First-principles data

Compound	Space group	Case	Theory	Remark	Result
Mg3Zn5S5Se3	#156	neutral interstitial F, periodic cell with 48 atoms	r2SCAN	doubtful: the moment doesn't fit the electron count, so bands are partly filled on this k-mesh	total magnetic moment per cell 0.708 Bohr magnetons; maximum atom-resolved spin moment 0.147 Bohr magnetons
intermetallic LaRhGa	#129	neutral interstitial H, periodic cell with 24 atoms	SOGGA	-	density of states within about 0.4 eV of the Fermi energy 0.672 states/eV per atom
intermetallic WFe2Al	#123	-	rVV10	-	density of states within about 0.4 eV of the Fermi energy 0.879 states/eV per atom
strontium copper oxide Sr2Cu3O5	#65	(100) facet, d_slab = 5.8 Å	HISS	-	density of states within about 0.2 eV of the Fermi energy 0.191 states/eV per atom
Y3NiCu2Al3	P-62m	(10-10) surface, 6.0 Å film	r2SCAN	doubtful	density of states within about 0.2 eV of the Fermi energy 0.894 states/eV per atom
Nb8Ni	I4/mmm	(100) surface, 4.8 Å film	r2SCAN	doubtful	density of states within about 0.2 eV of the Fermi energy 1.228 states/eV per atom
cesium potassium silver antimonide CsKAgSb	#40	neutral Ag on the K site, 32-atom supercell, elemental reference states	HSE06	doubtful: it includes the strain energy of another functional's geometry	energy of formation 1.58 eV
intermetallic IrCo3	#187	(11-20) facet, d_slab = 6.4 Å	MACE-MPA-0 (machine-learned potential)	-	surface energy 2.48 J/m^2
strontium iron oxide SrFe2O6	#162	-	r2SCAN+rVV10	-	net magnetic moment μ 0.67 μB/atom
intermetallic Mg2Ru2Sn	-	(100) film, ~10 Å thick, indexed on the ordered crystal's axes, outermost Mg replaced by Ag	HSE06	doubtful: the cells may be in different spin or electronic states, so their differences needn't come from the stated change	density of states within about 0.2 eV of the Fermi energy 0.369 states/eV per atom
ScPdCuSn	F-43m	-	PBEsol	-	density of states within about 0.2 eV of the Fermi energy 0.365 states/eV per atom; ⟨vF⟩ 5.388 10⁵ m/s; polycrystalline shear modulus in the Voigt-Reuss-Hill approximation 32.23 GPa; E_VRH 89.19 GPa; C11 140.7 GPa; C12 121.2 GPa
cadmium mercury telluride CdHg2Te3	#9	(010) facet, d_slab = 20.7 Å	HSE06	-	ionization potential 5.33 eV
intermetallic TaCo6Al	#187	neutral Al on the Co site (site 2 of 2), periodic cell with 24 atoms	r2SCAN+rVV10	-	density of states within about 0.4 eV of the Fermi energy 0.779 states/eV per atom; electron spin polarization in an energy window around EF -53.93 %; total magnetic moment per cell 17.12 Bohr magnetons; maximum atom-resolved spin moment 1.461 Bohr magnetons
intermetallic Ni2AgCuIn8	#89	Co on the Ni site (site 2 of 2), 1 out of 4	HSE06	-	density of states within about 0.4 eV of the Fermi energy 0.368 states/eV per atom
MgCd2SSe2	#36	(010) facet, d_slab = 7.3 Å	HISS	-	electron affinity 3.69 eV
CaF2	Fm-3m	Nb substituting for Ca, 7.69% Nb	mTASK	doubtful: a missing or small moment may come from starting with too little spin, or none	total magnetic moment per cell 1 Bohr magnetons; maximum atom-resolved spin moment 0.819 Bohr magnetons
barium silver telluride BaAg8Te6	#148	neutral Ag-site vacancy (11-fold site), periodic cell with 30 atoms	MVS	-	density of states within about 0.4 eV of the Fermi energy 0.545 states/eV per atom
Ru7Ir3	P-6m2	-	r2SCAN	-	enthalpy of formation 0.00 eV atom⁻¹
rhodium aluminum germanide Rh2Al2Ge	#164	-	r2SCAN	-	unit cell dimension a 4.139 Å; lattice parameter c 5.166 Å; ρ_calc 7.203 g/cm3; mean NN distance 2.506 Å; average bond length from Ge to its 6 closest atoms 2.516 Å
nickel bismuth telluride NiBiTe	#31	-	MACE-MPA-0 (machine-learned potential)	-	polycrystalline shear modulus in the Voigt-Reuss-Hill approximation 31.12 GPa; E_VRH 81.31 GPa; Poisson's ratio νH in the Hill approximation 0.307; polycrystalline P-wave velocity 3.479 km s⁻¹; polycrystalline transverse sound velocity 1.837 km s⁻¹; elastic-constant Debye temperature TD 212.8 K
Sr2Pt3Zn6	-	(10-10) film, about 13 Å thick (on the ordered crystal's own axes)	r2SCAN-L	-	density of states within about 0.2 eV of the Fermi energy 0.412 states/eV per atom
intermetallic Pt3Cu	-	(110) film, ~10 Å slab cut parallel to {100} of the cubic parent structure, with Ni occupying the outermost Pt sites	PBEsol	-	net magnetic moment μ 0.29 μB/atom
Y6CoBr10	P-1	(001) surface, 8.4 Å film	HSE06	-	surface energy 0.07 J/m^2
intermetallic Nb14ZnSn	#123	Ta on the Nb site (site 1 of 5), 1 out of 28	N12	-	density of states within about 0.4 eV of the Fermi energy 1.107 states/eV per atom
barium tin copper selenide BaSnCuSe3	-	(001) film, approximately 9 Å thick, indexed in the unit cell of the ordered structure	LDA	-	work function Φ 5.00 eV
TiMo3Te8	Pmm2	-	vdW-DF3-opt2	-	density of states within about 0.4 eV of the Fermi energy 0.469 states/eV per atom
Bi3PS3	P21/m	(010) surface, 10.2 Å film	PBEsol	-	ionization potential 4.77 eV
Al3PAs2	Cmc21	(110) surface, 11.9 Å film	LDA	-	electron affinity 4.05 eV
actinium aluminum sulfide AcAlS3	#12	Te on the S site (next to 2 Al), 1 out of 18	PET-OMat-S (machine-learned potential)	-	ΔE_sub 1.85 eV
intermetallic Fe4Pt4Ni	#139	(100) facet, d_slab = 12.1 Å	HSE06	-	theoretical bandgap energy 0.00 eV
Ca2PtPd3Si4	P-4m2	neutral Pt-on-Si antisite (site 1 of 3), 40-atom cell	r2SCAN+SOC	-	density of states within about 0.4 eV of the Fermi energy 0.443 states/eV per atom
InGaSe3	P21/m	-	rVV10	-	enthalpy of formation -0.43 eV atom⁻¹